Simulation summary

compound	symmetry	theory	theoretical widest gap near the Fermi level [eV]	theoretical gap between filled and empty levels [eV]
O2I	P21/c	TASK	2.284	2.284